Computed values

AMSET without the carriers' screening of phonons (r²SCAN's bands fitted to HSE06's, with spin-orbit coupling) gives LaBi3Te6 [No. 12] (temperature: 900, bands: hse06, carriers: electrons, doping: 19) a share of polar phonons in the pure crystal's scattering of electrons at 900 K of 92 %, a rate at which polar phonons scatter electrons in the pure crystal at 900 K of 203.9 per ps and a Seebeck coefficient with 10¹⁹ electrons per cm³ at 900 K by AMSET of -278 μV/K.
AMSET without the carriers' screening of phonons (r²SCAN's bands fitted to HSE06's, with spin-orbit coupling) predicts that Sc2SeS2 [No. 71] has a share of polar phonons in the pure crystal's scattering of electrons at 900 K of 97 %, a ratio of the best axis's peak power factor with electrons at 900 K by AMSET to the worst axis's at that doping of 1.8, a peak power factor with electrons at 900 K by AMSET along the best axis of 24.2 μW/(cm K²), a conductivity with 10¹⁹ electrons per cm³ at 900 K by AMSET of 13 S/cm and a mobility with 10¹⁹ electrons per cm³ at 900 K by AMSET of 8 cm²/(V s).
AMSET without the carriers' screening of phonons (r²SCAN's bands fitted to HSE06's, with spin-orbit coupling) gives NiAs-type magnesium polonide a share of polar phonons in the pure crystal's scattering of electrons at 900 K of 97 %, a ratio of the best axis's peak power factor with electrons at 900 K by AMSET to the worst axis's at that doping of 1.4, a peak power factor with electrons at 900 K by AMSET along the best axis of 19.5 μW/(cm K²), a conductivity with 10¹⁹ electrons per cm³ at 900 K by AMSET of 146 S/cm and a mobility with 10¹⁹ electrons per cm³ at 900 K by AMSET of 45 cm²/(V s).
AMSET without the carriers' screening of phonons (r²SCAN's bands fitted to HSE06's, with spin-orbit coupling) gives AgGaTeS [No. 33] (temperature: 900, bands: hse06, carriers: electrons, doping: 19) a share of polar phonons in the pure crystal's scattering of electrons at 900 K of 93 %, a rate at which polar phonons scatter electrons in the pure crystal at 900 K of 95.5 per ps and a Seebeck coefficient with 10¹⁹ electrons per cm³ at 900 K by AMSET of -213 μV/K.